non-crystalline In–Ga–Zn oxide with [In]:[Ga]:[Zn] = 1:4:1, O atom (bonded to 2 Ga and 1 Zn at 1.82 to 1.93 Å), defect-free, quenched sample 8 by DFT (r2SCAN) (remark: such values missed their lab check; a learned potential made the glass) → quadrupole coupling C_Q of ¹⁷O 4.29 MHz, field-gradient asymmetry η 0.27
non-crystalline In–Ga–Zn oxide with [In]:[Ga]:[Zn] = 1:3:2, O atom (bonded to 2 Ga and 1 Zn; 2.81 Å from the defect) at interstitial H (charge -1; as H on metal; nearest metals Ga at 1.6 Å, Zn at 2.3 Å, Zn at 2.4 Å, Ga at 2.7 Å and Zn at 3.1 Å) by HSE06 on r²SCAN geometries (remark: such values missed their lab check; a learned potential made the glass; usually not the lowest form at this charge; the sign means little, as η is near 1) → quadrupole coupling C_Q of ¹⁷O -3.31 MHz
amorphous In-Ga-Zn oxide (In:Ga:Zn = 1:1:4), O atom (bonded to 1 In, 1 Ga and 2 Zn; 2.89 Å from the defect) at an O vacancy (charge 0; the missing O was bonded to 1 In, 1 Ga and 2 Zn; nearest metals Ga at 1.6 Å, Zn at 1.7 Å, In at 2.1 Å, Zn at 2.6 Å and Ga at 3.3 Å) by LAK on r²SCAN geometries (remark: such values missed their lab check; a learned potential made the glass) → quadrupole coupling C_Q of ¹⁷O -1.88 MHz
amorphous indium zinc oxide with an atomic In:Zn ratio of 1:3, O atom (bonded to 3 In; 3.41 Å from the defect) at an O vacancy holding one H (charge -1; as H on metal; the missing O was bonded to 3 In and 1 Zn; nearest metals In at 1.6 Å, In at 2.0 Å, Zn at 2.3 Å, In at 2.7 Å and In at 3.6 Å) by HSE06 on r²SCAN geometries (remark: such values missed their lab check; a learned potential made the glass; it may ionize in a larger cell; metals trap two of the electrons, and in HSE06 such forms are almost never as stable as charge +1) → quadrupole coupling C_Q of ¹⁷O 4.88 MHz
amorphous In-Ga oxide (In:Ga = 1:5), O atom (bonded to 3 Ga; 3.35 Å from the defect) at interstitial H (charge +1; as a hydroxyl; nearest metals Ga at 2.3 Å, Ga at 2.5 Å, In at 2.8 Å, Ga at 2.8 Å and In at 3.3 Å) by DFT (r2SCAN) (remark: such values missed their lab check; a learned potential made the glass; includes a lasting rearrangement of the glass) → quadrupole coupling C_Q of ¹⁷O 3.40 MHz, field-gradient asymmetry η 0.46
non-crystalline In–Ga–Zn oxide with [In]:[Ga]:[Zn] = 4:1:1, O atom (bonded to 4 In at 2.10 to 2.25 Å), defect-free, quenched sample 7 by DFT (r2SCAN) (remark: such values missed their lab check; a learned potential made the glass) → quadrupole coupling C_Q of ¹⁷O -2.24 MHz, field-gradient asymmetry η 0.83
amorphous gallium zinc oxide with an atomic Ga:Zn ratio of 2:1, O atom (bonded to 3 Ga at 1.81 to 2.16 Å), defect-free, quenched sample 8 by DFT (r2SCAN) (remark: such values missed their lab check; a learned potential made the glass) → quadrupole coupling C_Q of ¹⁷O 4.79 MHz, field-gradient asymmetry η 0.60
amorphous In-Ga-Zn oxide (In:Ga:Zn = 1:1:2), O atom (bonded to 1 In, 1 Ga and 1 Zn; 3.62 Å from the defect) at two interstitial H from a split H2 (charge 0; as one H on metal and a hydroxyl; the metals nearest to either H are Zn at 1.6 Å, Zn at 2.5 Å, In at 2.6 Å, In at 2.6 Å and In at 2.8 Å) by LAK on r²SCAN geometries (remark: such values missed their lab check; a learned potential made the glass) → quadrupole coupling C_Q of ¹⁷O 5.25 MHz
amorphous Ga2O3 (a-Ga2O3), O atom (bonded to 3 Ga at 1.87 to 2.02 Å), defect-free, quenched sample 5 by HSE06 on r²SCAN geometries (remark: such values missed their lab check; a learned potential made the glass; the sign means little, as η is near 1) → quadrupole coupling C_Q of ¹⁷O -3.14 MHz
amorphous indium gallium oxide with an atomic In:Ga ratio of 1:1, O atom (bonded to 1 In and 2 Ga; 2.31 Å from the defect) at an O vacancy (charge 0; the missing O was bonded to 2 In and 2 Ga; nearest metals Ga at 1.3 Å, In at 1.9 Å, In at 2.2 Å, Ga at 2.6 Å and Ga at 3.6 Å) by DFT (r2SCAN) (remark: such values missed their lab check; a learned potential made the glass) → quadrupole coupling C_Q of ¹⁷O 5.46 MHz, field-gradient asymmetry η 0.16
amorphous indium gallium oxide with an atomic In:Ga ratio of 1:2, O atom (bonded to 3 In and 1 Ga; 3.45 Å from the defect) at interstitial H (charge -1; as a hydroxyl; nearest metals Ga at 2.4 Å, In at 2.8 Å, Ga at 2.9 Å, Ga at 3.1 Å and Ga at 3.4 Å) by DFT (r2SCAN) (remark: such values missed their lab check; a learned potential made the glass; metals trap two of the electrons, and in HSE06 such forms are almost never as stable as charge +1; the sign means little, as η is near 1) → quadrupole coupling C_Q of ¹⁷O 2.06 MHz, field-gradient asymmetry η 0.90
amorphous gallium zinc oxide with an atomic Ga:Zn ratio of 1:1, O atom (bonded to 2 Ga and 1 Zn; 4.00 Å from the defect) at an O vacancy holding one H (charge +1; as H on metal; the missing O was bonded to 1 Ga and 3 Zn; nearest metals Zn at 2.0 Å, Zn at 2.0 Å, Ga at 2.1 Å, Zn at 2.1 Å and Ga at 3.2 Å) by HSE06 on r²SCAN geometries (remark: such values missed their lab check; a learned potential made the glass) → quadrupole coupling C_Q of ¹⁷O 6.24 MHz